LiIn [Pm-3m, cubic] by r2SCAN meta-GGA => crystallographic density Dx 5.28 g/cm^3, E_compound − E_competing phases 29 meV per atom, E_coh 2.33 eV/atom, DOS(EF) 0.28 per eV per atom; vs experiment: LiIn (Fd-3m): density = 5.158 g/cm³ (single crystal, 293 K)
Ba15LaAcSn15O48 [P1, triclinic] by B3LYP => crystallographic density Dx 6.95 g/cm^3, E_compound − E_competing phases 26 meV per atom
HfTaC [Pnma] by r2SCAN meta-GGA => crystallographic density Dx 13.77 g/cm^3, E_compound − E_competing phases 74 meV per atom, E_coh 7.99 eV/atom, DOS(EF) 0.46 per eV per atom
TaAsO4 [I-4, tetragonal] by r2SCAN meta-GGA => crystallographic density Dx 5.98 g/cm^3, E_coh 5.97 eV/atom
ZnSe2 [P4_2/m, tetragonal] by r²SCAN+rVV10 => crystallographic density Dx 4.86 g/cm^3, E_compound − E_competing phases 162 meV per atom, E_coh 2.75 eV/atom
Na2Sc24Sb6N21 [P-31m, trigonal] by r2SCAN meta-GGA => crystallographic density Dx 4.76 g/cm^3, E_compound − E_competing phases 50 meV per atom, E_coh 5.89 eV/atom, DOS(EF) 0.16 per eV per atom
Mg2Zn7InSbTeO16 [C222_1, orthorhombic] by HSE06 hybrid DFT => crystallographic density Dx 5.87 g/cm^3
CsAgZrSeS2 [P2_1/m, monoclinic] by r2SCAN meta-GGA => crystallographic density Dx 4.84 g/cm^3, E_compound − E_competing phases -16 meV per atom, E_coh 4.33 eV/atom